Computed values

GdMn₂Si₂ (I4/mmm, no. 139) by r²SCAN => average DOS within approximately ±0.2 eV of the Fermi level 0.586 states/eV per atom, spin polarisation in the vicinity of the Fermi level -31.76 %, max. atomic spin moment ms 7.024 μ_B